First-principles data

## KHg4Bi3 in P4/mmm, -4.5% biaxial strain in the (001) plane, other dimensions held
PET-OMat-S (machine-learned potential) results
energy relative to the unstrained structure: 33.80 meV/atom
average of the two in-plane principal stresses (tension taken as positive): -4.038 GPa

## Sc4SeTe2 in R-3m, +1% biaxial strain in the (11-20) plane
PET-OMat-S (machine-learned potential) results
energy relative to the unstrained structure: 1.858 meV/atom
average of the two in-plane principal stresses (tension taken as positive): 1.190 GPa